Calculated properties

RPBE//rev-vdW-DF2 run on reaction Ru(hfac)2(CO)2* → Ru(hfac)(CO)2* + hfac* on Ru(0001) precovered with 15.7 Zn per nm², 1.59 nm² cell, hfac: hexafluoroacetylacetonate (remark: DFT didn't follow the whole path; the reactant is unbound in this method, so this means little) finished: forward activation barrier from the adsorbed reactant = 1.99 eV
optB88-vdW//rev-vdW-DF2 run on Mo(CH2CHCH2)4* → Mo(CH2CHCH2)3* + CH2CHCH2* on NH-precovered Mo(110) (9.1 NH/nm²), slab area 1.75 × 10⁻¹⁴ cm² per cell (remark: the same calculation in rev-vdW-DF2 missed its lab check on clean surfaces' barriers; the layer rearranges into a higher form than its reference, and a lower one may exist; the layer has a lower arrangement that the search missed) finished: forward activation barrier from the adsorbed reactant = 0.69 eV
RPBE//rev-vdW-DF2 run on reaction Ir(MeCp)(cod)* → Ir(cyclo[C(CH2)CHCHCHCH])(cod)* + H* on Ir(211) precovered with 7.7 CO per nm², 1.82 nm² cell, cod: 1,5-cyclooctadiene (remark: the reactant is unbound in this method, so this means little) finished: forward activation barrier from the adsorbed reactant = 0.56 eV
rev-vdW-DF2 run on reaction Rh(CH2CHCHCH2)(Cp)* → Rh(CH2CHCHCH2)* + (Cp)* on Rh(211) precovered with 1.7 (Cp) per nm², slab area 1.78 × 10⁻¹⁴ cm² per cell (remark: this method missed its lab check on clean surfaces' barriers; the layer rearranges into a higher form than its reference, and a lower one may exist; the search may have missed a lower arrangement of the layer) finished: forward activation barrier from the adsorbed reactant = 0.20 eV, Ea,app (from the gas-phase reactant) = -2.54 eV